Calculated properties

| Formula | Case | Theory | Remark | Result |
|---|---|---|---|---|
| zinc-blende AlN co-doped with 4.17% Si on the cation sublattice and 4.17% C on the anion sublattice | stress-free, one quasi-random Al46Si2C2N46 cell | r2SCAN+rVV10 | not checked against measurements | a-axis length 4.366 angstrom |
| Sr-Si co-doped h-BN-like GaN (8.33% Sr, 8.33% Si of cation sites), constrained to be planar | stress-free, one quasi-random Ga40Sr4Si4N48 cell | DFT (PBEsol) | not checked against measurements | a-axis length 3.394 angstrom; unit-cell parameter c 4.633 angstrom |
| magnesium-doped HfO2 in the polar Pca2_1 phase, Mg on 6.25% of cation sites with compensating V_O on 3.12% of O sites | (111) film at -2% biaxial strain, one quasi-random Hf30Mg2O62 cell | DFT (PBEsol) | not checked against measurements | a-axis length 5.172 angstrom; b-axis length 4.995 angstrom; unit-cell parameter c 5.019 angstrom |
| polar orthorhombic (Pca21) ZrO2 with Pr on 12.5% of the cation sites and compensating vacancies on 3.12% of the O sites | stress-free, one quasi-random Zr28Pr4O62 cell | HSE06 hybrid DFT | not checked against measurements; the polar phase is strongly distorted | a-axis length 5.269 angstrom; b-axis length 5.129 angstrom; unit-cell parameter c 5.179 angstrom |
| zinc blende GaN with Cr on 4.17% of the cation sites | stress-free, one quasi-random Ga46Cr2N48 cell | r2SCAN meta-GGA | not checked against measurements | a-axis length 4.502 angstrom |
| sphalerite-structure AlN:(Li,Ta) with 8.33 at.% Li and 8.33 at.% Ta relative to all cations | stress-free, one quasi-random Al40Li4Ta4N48 cell | DFT (PBEsol) | not checked against measurements | a-axis length 4.427 angstrom |
| Ca/Ge co-doped rocksalt AlN with 16.7% Ca and 16.7% Ge on the cation sites | stress-free, one quasi-random Al32Ca8Ge8N48 cell | r2SCAN meta-GGA | not checked against measurements | a-axis length 4.268 angstrom |
| perovskite PbTiO3 with 1 Ti replaced by Zr in a supercell of 8 formula units | stress-free, space group P4mm, pseudocubic axes a ≤ b ≤ c | r2SCAN+rVV10 | not checked against measurements; functionals give different forms of the perovskite cell | unit-cell dimension a 3.910 angstrom; cell length b 3.910 angstrom; c-axis length 4.204 angstrom; formula-unit volume 64.28 Å^3; average M–X–M angle between connected octahedra 166.4 deg |